gas-phase bond cleavage of the ScI cation yielding Sc + I⁺ / ωB97M-V//ωB97X-D3(BJ) (remark: not checked against measurements; includes a large, rough spin-orbit shift) / 0 K dissociation energy 6.86 eV